[r2SCAN] ScMnGe [P4/nmm]: computed band-gap energy = 0.0 eV
[HISS] Si2H2Cl4 [P2_1/c]: computed band-gap energy = 6.4 eV
[HSE06] CaGa4O7 [C2/c], +1.5% uniaxial strain along [010]: computed Eg (direct) = 4.374 eV
[r2SCAN] Mg5SSeTe3 [R3m], +1.2% uniaxial strain along [1-100]: hole effective mass mh* harmonically averaged over directions = 0.564 m_e, elastic strain energy = 0.577 meV/atom, uniaxial stress (+ tensile, − compressive) = 0.533 GPa